Compound; Space group; Case; Functional; Remark; Midgap formation energy [eV]
SrSnO3; Cmcm; Sn on Sr's site, in the growth that favours it most; r2SCAN with HSE06 band edges; -; 0.24
Al4SnSe7; Pc; interstitial Al, in the growth that favours it most; r2SCAN+rVV10 with HSE06 band edges; further charges may be stable; 1.67
SrSn2Cl6·5H2O; C2/c; F atom occupying an O lattice site, position 4e, fractional coordinates 0, 0.22, 0.25, with the crystal's decomposition phases as atomic reservoirs; r2SCAN+rVV10 with HSE06 band edges; -; 1.76
diamond cubic Si; -; substitutional F atom, optimal growth conditions for forming the defect; r2SCAN with HSE06 band edges; -; 3.97
ErBi2O4Cl; P4/mmm; Er on Bi's site, in the growth that favours it most; r2SCAN with HSE06 band edges; further charges may be stable; 0.42
BaBiBS4; C2/m; Cr atom occupying a Bi lattice site, optimal growth conditions for forming the defect; r2SCAN with HSE06 band edges; -; 1.11
GeS2; P42/nmc; Yb on Ge's site, in the growth that favours it most; r2SCAN+rVV10 with HSE06 band edges; further charges may be stable; 2.05
BiScO3; R3c; Cl on O's site, in the growth that favours it most; r2SCAN with HSE06 band edges; further charges may be stable; 2.38
SrS2; I4/mcm; vacant Sr site, optimal growth conditions for forming the defect; r2SCAN with HSE06 band edges; further charges may be stable; -0.33
rutile ZnF2; P42/mnm; O on F's site, in the growth that favours it most; r2SCAN with HSE06 band edges; further charges may be stable; 1.64
Mg2TeSe; Cm; Al atom occupying a Mg lattice site, 2a site at x = 0.23, y = 0, z = 0.74, growth conditions giving the lowest defect formation energy; r2SCAN+rVV10 with HSE06 band edges; -; -0.04
YCuS2; Pnma; P on S's site, site 4c at 0.46 0.25 0.75, in the growth that favours it most; r2SCAN with HSE06 band edges; -; 1.05